Simulation summary

[HSE12] BaCo2B2(101) surface [I4/mmm], d_slab = 13.7 Å: calculated band gap = 0.00 eV
[DFT (LDA)] SrH2F4 [Fddd]: calculated band gap = 7.05 eV
[DFT-r2SCAN] Y2Au2Pb [P42/mnm], (100) surface, 7.9 Å film: calculated band gap = 0.00 eV
[DFT-HSE06] Zr2TiGeO8 [Imm2]: calculated band gap = 3.81 eV
[DFT (LDA)] Li4Zn2SiGeS8 [C2]: calculated band gap = 2.70 eV
[DFT-HSE06] Hf2S(11-20) surface [P63/mmc], d_slab = 8.4 Å: calculated band gap = 0.00 eV
[DFT-HSE06] Au8Cu [I4/mmm]: calculated band gap = 0.00 eV
[DFT-PBEsol] Ag2Hg4InGaSe8 [Pm]: calculated band gap = 0.00 eV
[GW (G₀W₀@r²SCAN)] KRbGeI4 [Cmcm]: calculated band gap = 1.68 eV
[DFT-HSE06] Au4Ag4Sn(110) surface [I4/mmm], d_slab = 12.6 Å: calculated band gap = 0.00 eV
[HSEsol] Ti2Nb3N5(010) surface [C2/m], d_slab = 6.5 Å: calculated band gap = 0.00 eV
[DFT (LDA)] Rb2PdH2 [I4/mmm]: calculated band gap = 0.97 eV